Calculated properties

The (010) surface of MgY3Ir3Zn2 [Amm2] (18.3 Å film) was studied in r2SCAN+SOC (remark: doubtful: it includes the strain energy of another functional's geometry), where its surface energy equals 1.50 J m⁻². The (100) surface of NbPd8 [I4/mmm] (16.5 Å film) was studied in HSE06 (remark: doubtful: it includes the strain energy of another functional's geometry), where its surface energy equals 1.78 J m⁻².